r2SCAN + one-dimensional multiphonon theory with HSE06 coupling predicts that N on the O site in InGaZnO4 (IGZO) [P2/m, no. 10] (ordered cations, at the O site with nearest neighbours 2 Ga + 2 Zn (d_avg = 1.99 Å), spin moment 2 μB in the +3 charge state and 1 μB in the +2 charge state) (remark: one charge is never the lowest (negative U); the spin is unsure; from an extrapolated curve; other routes probably dominate; depends on where the coupling is taken; such values missed their lab check badly, and real capture can be far faster) has a σ_n (direct multiphonon, 300 K, q = +3) of 2.4e-15 cm².
r2SCAN on r2SCAN+rVV10 geometries predicts that a surface O atom (bonded to H and Si, and to Zr of the adsorbate; level with the adsorbate-free surface's top heavy atom) beside the adsorbed product of the step O-Zr(C5H5)(NMe2)2* + H → O-Zr(C5H5)(NMe2)* + HNMe2 (earlier: ZrCp(NMe2)3 binds at O-H and loses NMe2 as HNMe2) on α-cristobalite SiO2(101) with 4.9 single silanols per nm² (coverage 0.61 per nm²) (remark: the product may have lower forms) has an O Bader charge (ground state) of -1.47 e.
r2SCAN+rVV10//rev-vdW-DF2 gives atomic hydrogen bound to Ru(0001) in the presence of 2.5 preadsorbed Cp ligands per nm² (surface cell area 1.59 nm²) (remark: the same calculation in rev-vdW-DF2 missed its lab check on clean surfaces) a reaction energy of formation from gaseous H2 of -0.87 eV.
ωB97M-V//r2SCAN+rVV10 gives Hf(NMe2)4 adsorbed on amorphous HfO2 with 6.7 F per nm² (associative (non-dissociative) adsorption at 0.84 nm⁻²) (remark: not checked against measurements; one small patch, and a learned potential made the glass; the surface is metastable, as it has a lower form) an adsorption energy (negative if bound) of -3.04 eV.
r2SCAN on HSE06 geometries predicts that Zr at an interstitial site in Si (silicon) (charge +2, spin 1, about C3v symmetry, nucleus: Si with 4 Si at 2.34 to 2.46 Å and 1 Zr at 2.85 Å, 2.85 Å from the atom with the most spin, mean of 3 alike) (remark: the isotropic part lacks core polarization) has an isotropic HFCC of ²⁹Si of -8.57 MHz and a ²⁹Si anisotropic hyperfine parameter b (with A∥ = a + 2b) of -6.76 MHz.